| Crystal | Case | Theory | Remark | net spin moment of the cell at charge +2 [μ_B] | C–C bond length, the shortest bond of the C atom, in charge state +2 [Å] | Intrinsic atomic orbital (IAO) partial charge of C in charge state +2 [e] |
|---|---|---|---|---|---|---|
| near-interface carbon interstitial in SiO2/4H-SiC(1-100) | 0.9 Å into the 4H-SiC from interface 1, bonded to 3 C at charge +2, bonded to 3 C + 1 Si at charge -2 | HSE06 | one site in one model | 0.00 | 1.466 | 0.18 |